First-principles data

Task: estimate the r2SCAN+rVV10 result for FeIr5 (Cmmm).
Answer: density 20.41 g/cm³, energy above competing phases 5 meV/atom, cohesive energy 7.21 eV/atom and states at Fermi level 0.76 per eV per atom

Task: estimate the r2SCAN meta-GGA result for Y12MgCo5 (Immm).
Answer: density 5.05 g/cm³, energy above competing phases 7 meV/atom, cohesive energy 4.23 eV/atom and states at Fermi level 0.76 per eV per atom

Q: What does r2SCAN meta-GGA give for Bi1 Cu3 Ni4 O12 (Im-3, No. 204)?
A: The density is 7.35 g/cm³, the energy above competing phases is 7 meV/atom, the cohesive energy is 4.28 eV/atom and the states at Fermi level is 0.17 per eV per atom.

Q: What does r2SCAN+rVV10 give for Be1 In2 Te4 (I-4, No. 82)?
A: The density is 5.62 g/cm³, the energy above competing phases is -4 meV/atom and the cohesive energy is 3.18 eV/atom.

Task: estimate the r2SCAN meta-GGA result for Mg5 Rh6 Sb1 (Immm, No. 71).
Answer: density 7.95 g/cm³, energy above competing phases -14 meV/atom, cohesive energy 4.25 eV/atom and states at Fermi level 0.30 per eV per atom

Q: What does r2SCAN+rVV10 give for In1 K1 Te2 (I4/mcm, No. 140)?
A: The density is 5.01 g/cm³, the energy above competing phases is -93 meV/atom and the cohesive energy is 3.03 eV/atom.

Q: What does r2SCAN+U give for Al3 O6 V1 (R3, No. 146)?
A: The density is 4.23 g/cm³ and the energy above competing phases is 31 meV/atom.

Q: What does r2SCAN+U give for Fe4 K1 O12 Si3 (P1, No. 1)?
A: The density is 3.57 g/cm³ and the energy above competing phases is 33 meV/atom.

Q: What does r2SCAN meta-GGA give for Mg1 Mn1 N2 (R-3m, No. 166)?
A: The density is 4.92 g/cm³, the energy above competing phases is -170 meV/atom and the cohesive energy is 4.48 eV/atom.

Q: What does r2SCAN meta-GGA give for Sr2NdRuO6 (P21/c)?
A: The density is 5.96 g/cm³ and the energy above competing phases is 14 meV/atom.

Q: What does r2SCAN meta-GGA give for Zr3WN4 (Pm-3m)?
A: The density is 9.25 g/cm³, the cohesive energy is 6.91 eV/atom and the states at Fermi level is 0.43 per eV per atom.

Q: What does r2SCAN+rVV10 give for S1 Si1 Te1 (P21/c, No. 14)?
A: The density is 3.57 g/cm³, the energy above competing phases is 28 meV/atom and the cohesive energy is 3.86 eV/atom.

Q: What does r2SCAN meta-GGA give for Li3 O6 Sb1 Zn2 (C2/m, No. 12)?
A: The density is 5.32 g/cm³, the energy above competing phases is 13 meV/atom and the cohesive energy is 4.15 eV/atom.

Q: What does r2SCAN meta-GGA give for CuAu-ordered GaAlAs2 (P-4m2, No. 115)?
A: The density is 4.48 g/cm³, the energy above competing phases is 4 meV/atom and the cohesive energy is 3.58 eV/atom.

Q: What does r2SCAN meta-GGA give for Sc2Mg2Co (I4/mmm)?
A: The density is 3.25 g/cm³, the energy above competing phases is -11 meV/atom, the cohesive energy is 3.43 eV/atom and the states at Fermi level is 0.28 per eV per atom.

Task: estimate the r2SCAN+rVV10 result for As1 Be1 Ge1 P1 (Cc, No. 9).
Answer: density 4.22 g/cm³, energy above competing phases 3 meV/atom and cohesive energy 3.93 eV/atom

Task: estimate the r2SCAN meta-GGA result for h-MnScO3.
Answer: density 4.50 g/cm³, energy above competing phases -28 meV/atom and cohesive energy 6.15 eV/atom
In experiments on MnScO3 (P63cm), the density is 4.48 g/cm³ (hexagonal, LuMnO3 type, X-ray).

Q: What does r2SCAN+rVV10 give for Sb1 Sc1 Te1 (Pnma, No. 62)?
A: The density is 6.47 g/cm³, the energy above competing phases is 65 meV/atom and the cohesive energy is 4.16 eV/atom.

Q: What does r2SCAN meta-GGA give for zirconium monosulfide (P4/nmm, No. 129)?
A: The density is 5.68 g/cm³, the energy above competing phases is 197 meV/atom, the cohesive energy is 5.99 eV/atom and the states at Fermi level is 0.67 per eV per atom.

Q: What does r2SCAN meta-GGA give for Ba1 O2 Tl2 (R-3m, No. 166)?
A: The density is 8.32 g/cm³, the energy above competing phases is 17 meV/atom and the cohesive energy is 3.89 eV/atom.

Q: What does r2SCAN meta-GGA give for Ti1 W7 (P4/mmm, No. 123)?
A: The density is 17.50 g/cm³, the energy above competing phases is 0 meV/atom, the cohesive energy is 7.62 eV/atom and the states at Fermi level is 0.35 per eV per atom.

Task: estimate the r2SCAN+rVV10 result for triclinic niobium trisulphide.
Answer: density 4.09 g/cm³, energy above competing phases 21 meV/atom and cohesive energy 4.95 eV/atom
Experiment gives NbS3 (P-1) a density of 4.143 g/cm³ (distorted ZrSe3 type).

Task: estimate the r2SCAN meta-GGA result for Zr6ZnSn (P-6m2).
Answer: density 7.05 g/cm³, energy above competing phases 43 meV/atom, cohesive energy 5.11 eV/atom and states at Fermi level 0.56 per eV per atom

Q: What does r2SCAN meta-GGA give for Si2TeSe (R-3m)?
A: The density is 4.92 g/cm³, the energy above competing phases is 484 meV/atom, the cohesive energy is 3.30 eV/atom and the states at Fermi level is 0.08 per eV per atom.